Calculated properties

r2SCAN+rVV10 gives polar orthorhombic (Pca21) Hf0.5Zr0.5O2 with Ge on 6.25% of the cation sites (clamped to the polar phase's (111) plane at +2% biaxial strain, in its own lowest orientation, one quasi-random Hf15Zr15Ge2O64 cell) (remark: not checked against measurements) a shortest lattice parameter of the pseudocubic cell of 5.051 angstrom, an intermediate edge length of the pseudocubic cell of 5.073 angstrom and a maximum pseudocubic lattice parameter of 5.331 angstrom.
r²SCAN gives Bi:HfO2 in the non-polar Pbcn phase, with Bi on 6.25% of cation sites and compensating V_O on 1.56% of O sites (stress-free, Hf30Bi2O63 SQS supercell, one configuration) (remark: not checked against measurements) a shortest lattice parameter of the pseudocubic cell of 4.955 angstrom, an intermediate edge length of the pseudocubic cell of 5.225 angstrom and a maximum pseudocubic lattice parameter of 5.697 angstrom.
r2SCAN+rVV10 predicts that the tetragonal P42/nmc phase of ZrO2 in which aluminum replaces 6.25% of the cations, filling consecutive cation planes normal to the polar phase's b axis one at a time, and 1.56% of the oxygen atoms are removed for charge balance (no applied stress or strain, modeled with a Zr30Al2O63 cell) (remark: not checked against measurements) has a shortest lattice parameter of the pseudocubic cell of 5.071 angstrom, an intermediate edge length of the pseudocubic cell of 5.078 angstrom and a maximum pseudocubic lattice parameter of 5.130 angstrom.
HSE predicts that O-deficient, Mg-doped monoclinic HfO2 (P21/c), 9.38% of cation sites holding Mg and 4.69% of O sites empty for charge neutrality (stress-free, Hf29Mg3O61 SQS supercell, one configuration) (remark: not checked against measurements) has a shortest lattice parameter of the pseudocubic cell of 5.135 angstrom, an intermediate edge length of the pseudocubic cell of 5.135 angstrom and a maximum pseudocubic lattice parameter of 5.285 angstrom.
GGA-PBEsol gives Pca2₁ ZrO2 with 3.12% Sr on cation sites, compensated by vacancies on 1.56% of O sites (lattice-matched to the polar phase's (001) plane under -2% biaxial strain, own minimum-energy orientation, cation disorder from a single Zr31SrO63 SQS) (remark: not checked against measurements) a shortest lattice parameter of the pseudocubic cell of 4.954 angstrom, an intermediate edge length of the pseudocubic cell of 5.161 angstrom and a maximum pseudocubic lattice parameter of 5.289 angstrom.
DFT-LDA predicts that Ni-substituted Pbca ZrO2 (antipolar orthorhombic), Ni/(all cations) = 9.38%, compensating O vacancy site fraction = 4.69% (stress-free, Zr29Ni3O61 SQS supercell, one configuration) (remark: not checked against measurements) has a shortest lattice parameter of the pseudocubic cell of 5.002 angstrom, an intermediate edge length of the pseudocubic cell of 5.066 angstrom and a maximum pseudocubic lattice parameter of 5.132 angstrom.
r2SCAN+rVV10 predicts that the antipolar Pbca polymorph of ZrO2 co-substituted with yttrium (12.5% of metal sites) and cerium (6.25% of metal sites) and compensated by oxygen vacancies (3.12% of oxygen sites) (stress-free, Zr26Y4Ce2O62 SQS supercell, one configuration) (remark: the antipolar phase is strongly distorted) has a shortest lattice parameter of the pseudocubic cell of 5.118 angstrom, an intermediate edge length of the pseudocubic cell of 5.170 angstrom and a maximum pseudocubic lattice parameter of 5.253 angstrom.
r2SCAN+rVV10 gives tetragonal (P42/nmc) ZrO2 with Al on 12.5% of the cation sites, Ti on 6.25% of the cation sites and compensating vacancies on 3.12% of the O sites (stress-free, one quasi-random Zr26Al4Ti2O62 cell) (remark: not checked against measurements) a shortest lattice parameter of the pseudocubic cell of 5.037 angstrom, an intermediate edge length of the pseudocubic cell of 5.055 angstrom and a maximum pseudocubic lattice parameter of 5.206 angstrom.
r²SCAN predicts that Mg-substituted Pbca HfO2 (antipolar orthorhombic), Mg/(all cations) = 3.12%, compensating O vacancy site fraction = 1.56% (lattice-matched to the polar phase's (111) plane under -2% biaxial strain, own minimum-energy orientation, cation disorder from a single Hf31MgO63 SQS) (remark: not checked against measurements) has a shortest lattice parameter of the pseudocubic cell of 4.976 angstrom, an intermediate edge length of the pseudocubic cell of 5.039 angstrom and a maximum pseudocubic lattice parameter of 5.192 angstrom.
r2SCAN+rVV10 predicts that polar Pca2₁ ZrO2 with cation-site fractions of 6.25% Y and 6.25% Nb (lattice-matched to the polar phase's (001) plane under -2% biaxial strain, own minimum-energy orientation, cation disorder from a single Zr28Y2Nb2O64 SQS) (remark: not checked against measurements) has a shortest lattice parameter of the pseudocubic cell of 4.968 angstrom, an intermediate edge length of the pseudocubic cell of 5.170 angstrom and a maximum pseudocubic lattice parameter of 5.294 angstrom.
HSE gives monoclinic (P21/c) Hf0.5Zr0.5O2 with Dy on 12.5% of the cation sites and compensating vacancies on 3.12% of the O sites (stress-free, one quasi-random Hf14Zr14Dy4O62 cell) (remark: not checked against measurements) a shortest lattice parameter of the pseudocubic cell of 5.185 angstrom, an intermediate edge length of the pseudocubic cell of 5.215 angstrom and a maximum pseudocubic lattice parameter of 5.338 angstrom.
r²SCAN gives Sn-substituted HfO2 (monoclinic, P21/c) with a Sn cation fraction of 6.25% (lattice-matched to the polar phase's (111) plane under +2% biaxial strain, own minimum-energy orientation, cation disorder from a single Hf30Sn2O64 SQS) (remark: not checked against measurements) a shortest lattice parameter of the pseudocubic cell of 4.950 angstrom, an intermediate edge length of the pseudocubic cell of 5.124 angstrom and a maximum pseudocubic lattice parameter of 5.304 angstrom.
DFT-LDA gives monoclinic (P21/c) HfO2 with Nd on 18.8% of the cation sites and compensating vacancies on 4.69% of the O sites (stress-free, one quasi-random Hf26Nd6O61 cell) (remark: not checked against measurements) a shortest lattice parameter of the pseudocubic cell of 5.144 angstrom, an intermediate edge length of the pseudocubic cell of 5.194 angstrom and a maximum pseudocubic lattice parameter of 5.266 angstrom.
r2SCAN+rVV10 predicts that tetragonal P42/nmc HfO2 with Al and Nb substituting 6.25% and 6.25% of the cations, respectively (lattice-matched to the polar phase's (001) plane under 0% biaxial strain, own minimum-energy orientation, cation disorder from a single Hf28Al2Nb2O64 SQS) (remark: not checked against measurements; the tetragonal cell is distorted, and is tetragonal only on average) has a shortest lattice parameter of the pseudocubic cell of 4.979 angstrom, an intermediate edge length of the pseudocubic cell of 5.070 angstrom and a maximum pseudocubic lattice parameter of 5.235 angstrom.
GGA-PBEsol predicts that P21/c monoclinic Hf0.5Zr0.5O2 with 3.12% Gd and 3.12% Sc cation-site substitution and 1.56% compensating O-site vacancies (stress-free, Hf15Zr15GdScO63 SQS supercell, one configuration) (remark: not checked against measurements) has a shortest lattice parameter of the pseudocubic cell of 5.128 angstrom, an intermediate edge length of the pseudocubic cell of 5.204 angstrom and a maximum pseudocubic lattice parameter of 5.283 angstrom.
r²SCAN gives O-deficient, Ca-doped monoclinic Hf0.25Zr0.75O2 (P21/c), 3.12% of cation sites holding Ca and 1.56% of O sites empty for charge neutrality (stress-free, Zr24Hf7CaO63 SQS supercell, one configuration) (remark: not checked against measurements) a shortest lattice parameter of the pseudocubic cell of 5.156 angstrom, an intermediate edge length of the pseudocubic cell of 5.218 angstrom and a maximum pseudocubic lattice parameter of 5.332 angstrom.